With PBE+D3, we obtain for wurtzite InN (P63mc, hexagonal) (+1.5% equibiaxial strain in (0001)) an energy relative to the unstrained cell of 5.182 meV/atom and a mean in-plane stress, positive in tension of 3.395 GPa.

With PBE+U, we obtain for AgFe2NaF7 (Imma, orthorhombic) an energy of formation of -2.46 eV per atom.